At the an optimally tuned hybrid with spin-orbit coupling level, LaSbS3 (space group No. 14) shows a computed band gap E_g of 2.52 eV.
According to HSE, CuCdGeO4 (space group No. 91) has an E_f of -1.24 eV per atom.
According to r²SCAN, LiLa3SiS7 (10-11) (space group No. 173) has a surface energy σ of 0.82 J/m^2.
At the r²SCAN level, Pd3Se2 (space group R32) shows an E_f of -0.30 eV per atom.
According to the study of adsorption in HSE06+D4 (starting from r2SCAN's structures), Ni2Pt4Si3 (001) (space group No. 139) has a ΔE_H* (HSE06+D4) of -0.45 eV, a ΔE_S* (HSE06+D4) of -0.64 eV and a HSE06+D4 adsorption energy difference (H minus S) of 0.19 eV.
According to r2SCAN+rVV10, K2PdSiTe4 (space group No. 140) has an atomic volume of 31.3 Å³ per atom.
At the r²SCAN level, MgCuGa2 (010) (space group No. 63) shows a work function φ of 3.78 eV.
According to r²SCAN, Li2Al2TiSi3O12 (space group No. 4) has an E_f of -3.03 eV per atom.
According to r²SCAN, Pd6InBi11 (space group No. 25) has a rigidity modulus of 20 GPa and a Young's modulus (Y) of 55 GPa.
At the r²SCAN level, Ca2YMoO5N (space group No. 36) shows an E_f of -2.80 eV per atom.
According to r2SCAN+rVV10, AgCd2AlTe4 (space group No. 121) has an E_f of -0.46 eV per atom.
At the r2SCAN+U level, WAs2O7 (space group No. 1) shows a compression modulus of 28 GPa.
According to HSE, Cd2Sb2O7 (space group Fd-3m) has a computed band gap E_g of 2.25 eV.
According to the study of adsorption in HSE06 (starting from r2SCAN's structures), BaSc2Te4 (130) (space group No. 63) has an E_ads of CO (HSE06) of -0.59 eV.
At the RPBE level, the (100) surface of Ta2Pd3Te5 (space group Pnma) (slab: large) shows an energy of hydrogen adsorption with the revised Perdew–Burke–Ernzerhof (RPBE) functional of 0.85 eV, an adsorption energy of OOH calculated with the RPBE functional of 4.58 eV and a ΔE_H* − ΔE_OOH* from RPBE of -3.74 eV.
At the r²SCAN level, W5B6 (space group No. 194) shows an E_f of -0.01 eV per atom.